DFT results

With DFT-HSE06, we obtain for F at an interstitial site next to a P dopant on a Si site (F_i–P_Si) in 4H-silicon carbide (charge-state-specific ground-state geometry) (remark: the pair may not be bound; its two charges lie on unlike sites or axes; not checked against measurements) a transition level above valence band (+2/0) of 0.55 eV, a pressure coefficient of the transition level's height above the valence band (+2/0) of -5 meV/GPa and a pressure coefficient of the transition level's depth below the conduction band (+2/0) of 7 meV/GPa.

With DFT-r2SCAN, we obtain for an Ag dopant on a Ga site (Ag_Ga) in IGZO (InGaZnO4) in P2/m, no. 10 (no cation disorder, net spin moment per supercell 1 μB in charge state +1 and 0 μB in charge state 0) (remark: one charge would lose its carrier to a band; depends on the cell's size; this method missed its lab check) a transition level above valence band (+1/0) of -0.12 eV and a transition level below conduction band (+1/0) of 1.91 eV.

Calculations on F adatom on free-standing monolayer SnO with r2SCAN+rVV10 (remark: such values missed their lab check) yield a transition level above valence band (-1/-2) of 4.07 eV, a transition level below conduction band (-1/-2) of -0.65 eV, a transition level relative to the vacuum level (-1/-2) of -1.78 eV, a transition level above valence band (+1/-1) of 1.12 eV, a transition level below conduction band (+1/-1) of 2.30 eV and a transition level relative to the vacuum level (+1/-1) of -4.73 eV.

With DD-r2SCAN, we obtain for a single vacancy next to Sn on a lattice site (Vac_Si–Sn_Si) in silicon (Si) (charge-state-specific ground-state geometry) (remark: the spin is unsure) a transition level above valence band (+1/0) of 0.18 eV, a pressure coefficient of the transition level's height above the valence band (+1/0) of -4 meV/GPa and a pressure coefficient of the transition level's depth below the conduction band (+1/0) of -13 meV/GPa.

With G₀W₀@r2SCAN + r2SCAN relaxation energies, we obtain for Er on Si's site in GeSi3 in P-4m2 (an ordered alloy, on the 2g site with 2 Si + 2 Ge neighbours at a mean 2.38 Å) (remark: a charge may not be stable; not converged with the cell's size; not checked against measurements; 4f levels left out) a transition level above valence band (+1/0) of 0.32 eV and a transition level above valence band (0/-1) of 0.48 eV.

With DD-PBE0 on r2SCAN geometries, we obtain for interstitial Co in a-SiCN:H with 39 at.% H (ground-state site in each structural model, averaged over models) (remark: not checked against measurements; the glass is a bond-switching model; this method may prefer other sites; charge or spin leaves the guest in some cells; an electronic state is unsure; inside a band) a transition level above valence band (+3/+2) of -0.53 eV.

Calculations on interstitial Cr in ferroelectric LiNbO3 in R3c with DFT-HSE06 (remark: a lower state may be missing; less sure for a partly filled d or f shell; the host's gap is unsure; the guest may have taken a host atom's site; this method missed its lab check) yield a transition level above valence band (+4/+3) of 1.48 eV, a transition level below conduction band (+4/+3) of 3.75 eV, a transition level above valence band (+3/+2) of 4.34 eV and a transition level below conduction band (+3/+2) of 0.89 eV.

With DD-RSH-CAM, we obtain for Ir on Al's site in wurtzite AlN in P63mc (remark: spin-orbit coupling matters here, and is left out; less sure for a partly filled d or f shell; a charge may not be stable) a transition level above valence band (-3/-4) of 6.17 eV and a transition level below conduction band (-3/-4) of 0.23 eV.